Crystal  Space group  System  Method  Result
Ce2CoRuSi2 (cerium cobalt ruthenium silicide)  P-4m2, no. 115  -  MACE-MPA-0 (machine-learned potential)  lowest Γ-point phonon frequency excluding acoustic modes (imaginary reported as negative) 77.74 cm-1
Li2HgGeS2Se2  Fmm2, no. 42  -1% equibiaxial strain in (001)  DFT-r2SCAN  elastic strain energy 0.876 meV atom⁻¹; average of the two in-plane principal stresses (tension taken as positive) -0.619 GPa
Y4Au3Sb (yttrium gold antimonide)  I4/mmm, no. 139  -  PET-MAD-S 1.6 (machine-learned potential)  bulk modulus B 76 GPa
TaTiNbW4Cr  R-3m, no. 166  R-3m chemical order, 100% hetero-pairs  DFT-PBEsol  vL (polycrystal) 4.927 km/s; transverse acoustic velocity vT in polycrystalline form 2.376 km/s; elastic-constant Debye temperature TD 318.6 K